Computed values

Task: estimate the DFT-PBEsol result for LuZr$_{3}$In$_{2}$ [P$\bar{3}$m1].
Answer: density 8.389 g/cm³, mean distance to the nearest neighbour 2.961 Å, lattice constant a 5.041 Å, lattice constant c 6.101 Å and mean distance from the Lu site to its 14 nearest neighbours 3.267 Å